Sr2CeTcO6 (P21/c) by r2SCAN meta-GGA -> hole effective mass along the b axis 1.2 m_e, m*_h,a 1.6 m_e
C7H14ClNO2 (#11) by r2SCAN+rVV10 -> hole mass 18° off the c-axis 5.4 m_e, hole effective mass at 18 degrees from the direction perpendicular to the bc plane 9.8 m_e, hole effective mass along the b axis 17 m_e
C16H12N4O4Zn (#15) by r2SCAN+rVV10 -> hole effective mass at 9 degrees from the direction perpendicular to the bc plane 2.2 m_e, hole mass 9° off the c-axis 8.5 m_e, hole effective mass along the b axis 26 m_e
Ba5O6H2 (#164) by r2SCAN+rVV10 -> m* of holes parallel to the (001) plane 2.4 m_e
CoK5O2S (#123) by r2SCAN+rVV10 -> m* of holes parallel to the (001) plane 17 m_e
ZnCeLiAs2 (#156) by r2SCAN meta-GGA -> m* of holes parallel to the (001) plane 40 m_e
PaY3Na3S8 (#166) by r2SCAN meta-GGA -> m* of holes parallel to the (001) plane 44 m_e
YSmRb2Te4 (#10) by r2SCAN+rVV10 -> hole effective mass along the b axis 0.38 m_e, m*_h,a 0.39 m_e, effective mass of holes along c* 2.5 m_e
CuAg2PO4 (#1) by r2SCAN meta-GGA -> hole effective mass at 20° from the normal to the ac plane 1.8 m_e, hole effective mass at 44° from the c* axis 4.0 m_e, hole effective mass at 26° from the a axis 7.3 m_e
monoclinic MgB12C2 by r2SCAN meta-GGA -> m*_h (∥ [101]) 0.26 m_e, hole effective mass along the b axis 2.0 m_e, m*_h (∥ [10−1]) 4.0 m_e
potassium tetrasilicate (#176) by r2SCAN meta-GGA -> m* of holes parallel to the (001) plane 4.1 m_e, effective mass of holes in the c direction 1.6 m_e
thallium selenate (#19) by r2SCAN meta-GGA -> hole effective mass along the b axis 2.2 m_e, m*_h,a 2.3 m_e, effective mass of holes in the c direction 8.8 m_e
LaMnF7 (P21/c) by r2SCAN+U -> hole effective mass at 4° from the c* axis 40 m_e, hole effective mass along the b axis 46 m_e
NbLi2O2N (#15) by r2SCAN meta-GGA -> effective mass of holes at an angle of 2° to [101] 0.33 m_e, hole effective mass along the b axis 1.6 m_e, effective mass of holes at an angle of 3° to [10−1] 5.7 m_e
Cm3Re2O10 (#12) by r2SCAN meta-GGA -> hole effective mass along the b axis 0.94 m_e, m*_h,a 6.5 m_e
Rb2CuAlP2 (Ibam) by r2SCAN+rVV10 -> effective mass of holes in the c direction 0.40 m_e, m*_h,a 0.46 m_e, hole effective mass along the b axis 19 m_e
Zn2SrAsN (#63) by r2SCAN meta-GGA -> m*_h,a 0.080 m_e, effective mass of holes in the c direction 0.54 m_e, hole effective mass along the b axis 3.0 m_e
Cu2Pr2O5 (#55) by r2SCAN meta-GGA -> effective mass of holes in the c direction 1.2 m_e, m*_h,a 4.7 m_e, hole effective mass along the b axis 5.5 m_e
ThK2S3 (#12) by r2SCAN+rVV10 -> hole effective mass at 3° from the a axis 3.1 m_e, hole effective mass along the b axis 4.0 m_e, hole effective mass at 3° from the c* axis 10 m_e
SnGaLiO4 (#74) by r2SCAN meta-GGA -> hole effective mass along the b axis 0.66 m_e
Ba2Co9O14 (R-3) by r2SCAN+U -> m* of holes parallel to the (001) plane 7.1 m_e, effective mass of holes in the c direction 4.2 m_e
Ge2SiSe4 (#14) by r2SCAN+rVV10 -> hole mass 5° off the c-axis 0.62 m_e, hole effective mass at 5 degrees from the direction perpendicular to the bc plane 0.73 m_e, hole effective mass along the b axis 1.0 m_e
TbNd2Cs3Te6 (#12) by r2SCAN+rVV10 -> m*_h,a 0.39 m_e, hole effective mass along the b axis 0.39 m_e, effective mass of holes along c* 2.5 m_e
Tl2TiI4Cl2 (C2/m) by r2SCAN+rVV10 -> hole effective mass along the b axis 0.52 m_e, effective mass of holes at an angle of 23° to [101] 0.89 m_e, effective mass of holes at an angle of 14° to [10−1] 23 m_e